Simulation summary

compound  space group  system  theory  remark  stored defect energy after relaxation [eV]
GaN  P63mc  recoiling Ga atom, wurtzite structure, bonded to 4 N, 192-atom cell at 0 K, kicked along [-0.7 1 -0.3 0.12], 50° from pointing at a bonded neighbour, on a line that passes 0.8 Å from the Ga atom 3.1 Å ahead, one trajectory after a recoil of 35.7 eV  r2SCAN  not checked against measurements  11.76